First-principles data

In experiments on W3Ir (phase not stated), the band gap is 0 eV (a metal, no gap). With HSE, we obtain for W3Ir in Pm-3n, cubic a calculated bandgap energy of 0.0 eV.
Calculations on RhPt3 in I4/mmm, tetragonal with WC yield a calculated bandgap energy of 0.0 eV.
Calculations on BaLaPd2Sb2(11-20) surface in P-3m1, trigonal (6.8 Å film) with HSE yield a calculated bandgap energy of 0.0 eV.
Calculations on CaP4(010) surface in P21/c, monoclinic (5.2 Å film) with DFT-LDA yield a calculated bandgap energy of 0.6 eV.